Computed values

Q: What does TASK give for interstitial Si near the interface of SiO2 on Si(001) (model 3) (amorphous SiO2 layer, 1.0 Å away from interface 1, bonded to 3 oxygen when the charge is +2, and to 1 hydrogen and 3 silicon when it is 0) (remark: one site in one model; one charge is only metastable; includes a wider rearrangement of the stack; the defect moves or rebonds away from this site; the same calculation in HSE06 missed its lab check)?
A: The +2/0 trap level above the silicon valence band edge is -1.39 eV and the +1/0 trap level above the silicon valence band edge is -1.65 eV.

Task: estimate the TASK result for the Cl-decorated V_O near the interface of HfO2/SiO2/Si(001) (a-SiO2 region, 0.1 Å from interface 1 (top face of Si(001) facing SiO2)) (remark: one site in one model; one charge is only metastable; the passivant doesn't stay bonded at the defect; its depth differs with its charge; the same calculation in HSE06 missed its lab check).
Answer: +1/-1 trap level above the silicon valence band edge -1.22 eV

Task: estimate the TASK result for a Si vacancy near the interface of Si4O5N2 on Si(001) (2.1 Å into the Si from interface 1, at a site bonded to 4 Si) (remark: one site in one model; one charge is only metastable; the same calculation in HSE06 missed its lab check).
Answer: +2/+1 trap level above the silicon valence band edge -0.53 eV and -1/-2 trap level above the silicon valence band edge 1.34 eV